[Boltzmann equation in r2SCAN] chalcopyrite MgSiAs2: off-diagonal fraction κOD/κL at room temperature (BTE, r2SCAN) = 0.61 %, ratio of largest to smallest principal lattice thermal conductivity at room temperature from the phonon Boltzmann equation at the r²SCAN level = 1.02, lattice thermal conductivity along the least conductive direction at room temperature (BTE, r2SCAN) = 20.92 W/(m K), average phonon linewidth-to-frequency ratio at room temperature from the Boltzmann transport equation with r2SCAN = 0.53 %, κl,avg at room temperature (r²SCAN) = 21.1 W/(m K)
[Boltzmann equation in r2SCAN+rVV10] Sn3Se4 [R-3m]: off-diagonal fraction κOD/κL at room temperature (BTE, r2SCAN) = 6.27 %, r2SCAN+vdW average phonon linewidth-to-frequency ratio at room temperature = 2.3 %